First-principles data

We ran rev-vdW-DF2 on Cl-precovered Ru(0001) (5.9 Cl per nm²) with adsorbed CH₃CHI (1.02 nm² surface supercell) (remark: this method missed its lab check on clean surfaces) and found that its formation energy (against CH4(g), HI(g) and H2(g)) is 0.82 eV and its change in adsorption energy from the clean surface (positive if weaker) is -1.07 eV.

When AlH2 adsorbed on Al/Cu-terminated θ-CuAl2(101) is calculated with optB88-vdW//rev-vdW-DF2 (remark: the same calculation in rev-vdW-DF2 missed its lab check), the formation energy (against Al(s) and H2(g)) is -0.15 eV.

We ran RPBE//rev-vdW-DF2 on cyclo[CCH2CH2CHCHCH2CHCH] adsorbed on Rh(100) (remark: the same calculation in rev-vdW-DF2 missed its lab check) and found that its formation energy (against CH4(g) and H2(g)) is 9.11 eV.

We ran optB88-vdW//rev-vdW-DF2 on CCHCHC on Ir(100) (remark: the same calculation in rev-vdW-DF2 missed its lab check) and found that its formation energy (against CH4(g) and H2(g)) is 3.78 eV.